First-principles data

MgGeSe2 (P-3m1) by r²SCAN => hole eff. mass (ab plane) 0.91 m_e, m*h,∥c 0.42 m_e